DFT results

trigonal intermetallic NbRu₂Cu₃Al₂ [P3m1] by DFT-r2SCAN -> density of states within about 0.2 eV of the Fermi energy 0.383 states/eV per atom
molybdenum telluride (MoTe₂), two-dimensional structure, strained +3.2% along both in-plane axes by rSCAN (remark: doubtful: the average over energy may be far from the value at the Fermi level itself, and can even change the other way) -> density of states within about 0.2 eV of the Fermi energy 0.199 states/eV per atom
Fe7Co [Pmmm] by rVV10 -> density of states within about 0.2 eV of the Fermi energy 0.857 states/eV per atom, electron spin polarization in an energy window around EF 33.13 %, maximum local spin moment 2.564 μ_B, magneto-crystalline anisotropy energy per atom (positive values indicate an easy axis) -0.002 meV/atom, magnetocrystalline anisotropy constant K (K > 0 for an easy axis) -0.035 MJ/m³, orbital contribution to the magnetic moment of the most magnetic element 0.056 μ_B
MnP-type PdSi, ε_[010] = +2.25%, uniaxial by HSE12s -> density of states within about 0.2 eV of the Fermi energy 0.189 states/eV per atom